Calculated properties

β-phase Ga2O3 (C2/m) at a doping level of 1.6×10²¹ cm⁻³ (I substituting for 2.78% of the O atoms), periodic array of neutral dopants, site beside 3 Ga (1 of them tetrahedral), at the undoped r2SCAN lattice, no spin-orbit coupling | TASK on r2SCAN geometries (remark: not checked against measurements; forms that distort the whole host were lower; the valence band edge is ill-defined) | calculated mean energy of the I p level in the gap (above the valence band edge) 0.59 eV | calculated bottom of the I p level in the gap (above the valence band edge) 0.20 eV | calculated top of the I p level in the gap (above the valence band edge) 0.89 eV | in-gap I p-level filling 100 % | share on I of the I p level in the gap 38 %